[r2SCAN ΔSCF on r2SCAN+rVV10 geometries] 2×1-reconstructed Si(100) slab with both atoms of every dimer singly H-terminated, surface Si atom (bonded to H and 2 Si, and to O of the adsorbate; 0.1 Å above the adsorbate-free surface's top heavy atom; one of 2 alike) beside reacted N2O (split into N2 (with no bond to the surface) and O (on Si)), coverage 0.85 per nm² (remark: other products may be lower): Si 2p3/2 binding energy (referenced to the vacuum level of the adsorbate-free surface, calibrated to one measured line) = 105.04 eV, Si 2p3/2 binding energy shift relative to the substrate peak = 1.19 eV, initial-state Si 2p3/2 chemical shift referenced to the substrate signal = 0.53 eV, Si 2p3/2 final-state shift vs. the substrate line = 0.66 eV